DFT results

DFT (r2SCAN) gives ScNi6C2TeS (Pm) (remark: doubtful: it includes the strain energy of another functional's geometry) a mixing energy relative to ScNi6C2Te2 and ScNi6C2S2 in the Pm structure of 5.492 meV/atom.